Computed values

Within optB88-vdW, tetragonal Zr5NbAu2 (P-4m2) is found to have a DOS within ~0.4 eV of E_F of 0.955 states/eV per atom. Within r2SCAN, La incorporated on the U sublattice (next to 2 Fe and 12 Si) in monoclinic U3Fe2Si7 (P2/m) (on 1 of 6 sublattice sites) (remark: doubtful) is found to have a DOS within ~0.4 eV of E_F of 0.685 states/eV per atom, a spin polarisation in the vicinity of the Fermi level of 42.03 %, a total magnetization of the cell of 6.187 μ_B and a maximum local spin moment of 2.111 μ_B. rhombohedral Zr3Nb3Pt2 (R32) was studied in SCAN, where its DOS within ~0.4 eV of E_F equals 0.696 states/eV per atom. cubic InFeF3 (Pm-3m) was studied in r2SCAN, where its DOS within ~0.4 eV of E_F equals 0.683 states/eV per atom, its spin polarisation in the vicinity of the Fermi level equals -99.93 % and its maximum local spin moment equals 3.621 μ_B. Pt substituting for Sn in Au5Sn (R32) (25% Pt) was studied in PBEsol (remark: doubtful), where its DOS within ~0.4 eV of E_F equals 0.364 states/eV per atom. Within r2SCAN, orthorhombic Pd2CuSn (Pmmm) is found to have a DOS within ~0.4 eV of E_F of 0.445 states/eV per atom. In substituting for Ir in MoIr3 (P63/mmc) (1 in 18) was studied in PBEsol, where its DOS within ~0.4 eV of E_F equals 0.681 states/eV per atom. Within PBEsol, tetragonal Y2RhAl8 (P4/mmm) is found to have a DOS within ~0.4 eV of E_F of 0.310 states/eV per atom, a Hill-averaged shear modulus G_H of 71.33 GPa, a VRH Young's modulus of 170.3 GPa, a C11 of 195.5 GPa, a C12 of 36.51 GPa and a C13 of 44.30 GPa. Au incorporated on the Rh sublattice (4-fold site) in orthorhombic La2Rh3PtP4 (C222) (on 1 of 9 sublattice sites) was studied in HSE06, where its DOS within ~0.4 eV of E_F equals 0.291 states/eV per atom. Zn incorporated on the Mn sublattice (4-fold site) in tetragonal Mn5NiS8 (I-4m2) (on 1 of 10 sublattice sites) was studied in vdW-DF-cx, where its DOS within ~0.4 eV of E_F equals 0.528 states/eV per atom, its total magnetization of the cell equals 15 μ_B and its maximum local spin moment equals 3.280 μ_B. cubic Pt7Cu (Fm-3m) was studied in LDA, where its DOS within ~0.4 eV of E_F equals 1.188 states/eV per atom. A neutral Cu-on-Se antisite (next to 1 Cu and 3 Ti) in CuTi4InSe8 (I-4m2) (28-atom cell) was studied in mBEEF, where its DOS within ~0.4 eV of E_F equals 0.328 states/eV per atom, its spin polarisation in the vicinity of the Fermi level equals 63.84 %, its total magnetization of the cell equals 7.7 μ_B and its maximum local spin moment equals 1.043 μ_B.